Calculated properties

[HSE06] Mg3BN3 [P63/mmc], Se substituting for B, 25% Se (remark: doubtful): total magnetization of the cell = 0.500 μB, largest local magnetic moment (spin contribution) = 0.110 μB
[r²SCAN] PtPd3Ni4 [C2/m], Zn substituting for Pd (next to 8 Ni and 4 Pd), 1 in 12: total magnetization of the cell = 18.72 μB
[LDA] hexagonal zinc indium sulfide [P-3m1], Pb on the In site (6-fold site), 1 out of 12 (remark: doubtful): total magnetization of the cell = 0.333 μB, largest local magnetic moment (spin contribution) = 0.074 μB
[r2SCAN+D3(BJ)] tetragonal GaZn2LiO4 [I-42m], neutral Li antisite on the Zn site, supercell of 32 atoms (remark: doubtful): total magnetization of the cell = 0.498 μB, largest local magnetic moment (spin contribution) = 0.063 μB
[PBEsol] rhombohedral Ba4N2HBr [R-3m], neutral Ba vacancy (6-fold site), supercell of 32 atoms: total magnetization of the cell = 2 μB, largest local magnetic moment (spin contribution) = 0.451 μB
[HSE12] tetragonal IrFeO4 [I41md], neutral Ir vacancy, supercell of 24 atoms (remark: doubtful: a label or description may not fit the structure that was computed): total magnetization of the cell = 1 μB, largest local magnetic moment (spin contribution) = 3.133 μB
[r²SCAN] monoclinic lanthanum tantalate, Ba on the La site, 1 out of 4: total magnetization of the cell = 1 μB, largest local magnetic moment (spin contribution) = 0.584 μB
[r2SCAN+D3(BJ)] trigonal VCsS2O8 [P-3], neutral H interstitial, supercell of 36 atoms: total magnetization of the cell = 7 μB, largest local magnetic moment (spin contribution) = 1.949 μB
[r²SCAN] zincblende aluminum arsenide, Sn on the Al site, 6.25% Sn doping (remark: doubtful: the moment doesn't fit the electron count, so bands are partly filled on this k-mesh): total magnetization of the cell = 0.703 μB, largest local magnetic moment (spin contribution) = 0.104 μB
[r2SCAN+rVV10] tetragonal SnZn2SiN4 [I-4], neutral Zn antisite on the Si site, supercell of 40 atoms (remark: doubtful: the moment doesn't fit the electron count, so bands are partly filled on this k-mesh): total magnetization of the cell = 1.819 μB, largest local magnetic moment (spin contribution) = 0.224 μB
[r2SCAN+D3(BJ)-ATM] chalcostibite copper antimony disulfide, Ti on the Cu site, 12.5% Ti doping (remark: doubtful: the moment doesn't fit the electron count, so bands are partly filled on this k-mesh): total magnetization of the cell = 0.778 μB, largest local magnetic moment (spin contribution) = 0.593 μB
[optB88-vdW] cubic indium nitride (InN) [F-43m], Br on the N site, 1 out of 16 (remark: doubtful): total magnetization of the cell = 0.116 μB, largest local magnetic moment (spin contribution) = 0.004 μB
[r²SCAN] rhombohedral SnSrF6 [R-3], Ga on the Sn site, 1 out of 4: total magnetization of the cell = 1 μB, largest local magnetic moment (spin contribution) = 0.162 μB
[rev-vdW-DF2] orthorhombic WCl2Br2 [Immm], neutral W antisite on the Br site (site 1 of 2), supercell of 30 atoms: total magnetization of the cell = 1.075 μB, largest local magnetic moment (spin contribution) = 0.636 μB
[r²SCAN] rhombohedral nickel oxide (NiO) [R-3m], Rh on the Ni site, 1 out of 14: total magnetization of the cell = 1 μB, largest local magnetic moment (spin contribution) = 1.594 μB
[r²SCAN] 2H-ScCuO2 [P63/mmc], P substituting for O, 1 in 16: total magnetization of the cell = 1 μB, largest local magnetic moment (spin contribution) = 0.216 μB
[PBEsol] trigonal Al3GaAs4 [P3m1], Sn on the Ga site (site 2 of 2), 25% Sn doping (remark: doubtful): total magnetization of the cell = 0.224 μB, largest local magnetic moment (spin contribution) = 0.029 μB
[SOGGA11] L12 Ni3Pt [Pm-3m], Ca on the Ni site, 1 out of 24 (remark: doubtful): total magnetization of the cell = 16.48 μB
[r2SCAN+D3(BJ)-ATM] cubic OsSr2H6 [Fm-3m], Na on the Sr site, 1 out of 8: total magnetization of the cell = 1 μB, largest local magnetic moment (spin contribution) = 0.121 μB
[r²SCAN] cubic barium aluminum niobate (Ba2AlNbO6) [Fm-3m], Mo on the Nb site, 1 out of 4: total magnetization of the cell = 1 μB, largest local magnetic moment (spin contribution) = 0.632 μB
[r2SCAN+rVV10] orthorhombic chromium sulfide chloride (CrSCl) [Pmmn], neutral interstitial S, supercell of 24 atoms: total magnetization of the cell = 24 μB, largest local magnetic moment (spin contribution) = 2.875 μB
[r2SCAN+D3(BJ)-ATM] ZrHf2S4Se2, neutral S vacancy (site 3 of 4) in a sheet, supercell of 27 atoms (remark: doubtful): total magnetization of the cell = 0.500 μB, largest local magnetic moment (spin contribution) = 0.055 μB
[PBEsol] tetragonal Zn2CdMgO4 [I-42m], neutral Cd vacancy, supercell of 32 atoms: total magnetization of the cell = 2 μB, largest local magnetic moment (spin contribution) = 0.366 μB
[r2SCAN+rVV10] Cs2ThCl6 [P-3m1], neutral Cl vacancy, 27-atom cell: total magnetization of the cell = 1 μB, largest local magnetic moment (spin contribution) = 0.280 μB
[LDA] CuI, neutral I-on-Cu antisite in a sheet, 36-atom cell (remark: doubtful: the moment doesn't fit the electron count, so bands are partly filled on this k-mesh): total magnetization of the cell = 0.927 μB, largest local magnetic moment (spin contribution) = 0.267 μB
[LAK] trigonal Cd3MgSe4 [P3m1], neutral Cd vacancy (site 2 of 3), supercell of 32 atoms (remark: doubtful: the moment doesn't fit the electron count, so bands are partly filled on this k-mesh): total magnetization of the cell = 1.831 μB, largest local magnetic moment (spin contribution) = 0.364 μB
[SOGGA] MgLa2MnO6 [R-3], Li substituting for Mg, 1 in 4: total magnetization of the cell = 11 μB, largest local magnetic moment (spin contribution) = 2.547 μB
[TASK] orthorhombic barium metavanadate (BaV2O6) [C222], Ge on the vanadium site (site 1 of 2), 1 out of 6: total magnetization of the cell = 1 μB, largest local magnetic moment (spin contribution) = 0.450 μB
[HISS] hexagonal Sb2Te, Mn on the Sb site (site 3 of 3), 1 out of 24: total magnetization of the cell = 4.667 μB, largest local magnetic moment (spin contribution) = 4.635 μB
[r2SCAN+rVV10] trigonal VMo2WTe8 [P3m1], neutral Te vacancy (site 4 of 8), supercell of 36 atoms: total magnetization of the cell = 5.055 μB, largest local magnetic moment (spin contribution) = 1.252 μB
[r²SCAN] trigonal Zn5Hg2MgS8 [P3m1], Sb on the Zn site (site 4 of 5), 1 out of 15: total magnetization of the cell = 1 μB, largest local magnetic moment (spin contribution) = 0.327 μB
[r²SCAN] La2FeZnO6 [R-3], neutral Fe-on-La antisite, 40-atom cell: total magnetization of the cell = 21 μB, largest local magnetic moment (spin contribution) = 4.014 μB